{"compound": "Ni₂Te", "space_group": "No. 63", "system": "+0.5% biaxial strain in the (010) plane", "method": "rVV10", "D(E) averaged from about 0.2 eV below to about 0.2 eV above EF [states/eV per atom]": 1.235, "E(ε) − E(0) [meV atom⁻¹]": 0.271, "mean in-plane stress σ∥ (positive = tensile) [GPa]": 0.405}